Task: estimate the GGA-PBEsol result for a single Co adatom on C-covered Pt(111) (θ_C = 0.25 ML) (remark: the same calculation in r2SCAN+rVV10 missed its lab check on metal adatoms; the added element's arrangement is assumed).
Answer: Ead, free-atom reference (negative for exothermic adsorption) -4.587 eV